Simulation summary

We ran DFT-r2SCAN on half-Heusler HfCoBi (100) (F-43m) (ISPIN = 1) and found that its E_surf is 1.8 J/m². We ran derived from a search for surface states (r2SCAN) on Ba6Al2O8(O2) (I4/m) and found that its surface-to-bulk band gap ratio (semilocal DFT) is 93 %. We ran r2SCAN+rVV10 on Sc5Ru (001) (C2/m) and found that its E_surf is 1.4 J/m². We ran DFT-r2SCAN on B11 TiAu (111) (P4/nmm) and found that its work function is 4.1 eV. When rubidium triborate (RbB3O5) (P212121) is calculated with DFT-r2SCAN, the theoretical density is 2.86 g/cc, the formation energy with respect to competing phases is 1 meV atom⁻¹ and the atomization energy per atom is 6.30 eV atom⁻¹. We ran DFT-r2SCAN on zinc-blende SnGe and found that its atomic volume is 29 Å^3/atom. When Ba3Pd4P4 (Pmmm) is calculated with DFT-r2SCAN, the net magnetization is 0.0 μB/atom. When Co2Ni13 (P-1) is calculated with DFT-r2SCAN, the calculated energy band gap is 0.0 eV. When Sc5Zr4N10 (C2/m) is calculated with DFT-r2SCAN, the calculated energy band gap is 0.0 eV. We ran revTPSS on interstitial H in Sr2LaPt (P4/nmm) (remark: in a cell of 16 atoms) and found that its binding energy E_b of one inserted H atom is 0.85 eV and its V(host + one H atom) − V(host) is -1.6 Å³. When BaBiO2(NO3) (Cm) is calculated with DFT-HSE06, the calculated energy band gap is 3.2 eV. When BiCd2SbO6 (R3) is calculated with r2SCANh, the ΔE_f is -1.4 eV atom⁻¹. We ran RPBE on the (111) surface of iridium (Ir) and found that its E_ads(H) from RPBE is -0.31 eV, its E_ads(O) from RPBE is 0.90 eV and its RPBE adsorption energy difference E_ads(H) − E_ads(O) is -1.21 eV. When Li2ZnSnS4 (100) (I-4) is calculated with RPBE, the E_ads(H) from RPBE is 0.38 eV. When Cu2Ga2Te3Se (30-1) (C2) is calculated with r2SCAN+rVV10, the E_surf is 0.6 J/m². We ran r2SCAN+rVV10 on Nb3Te4S2 (C2/m) and found that its net magnetization is 0.0 μB/atom.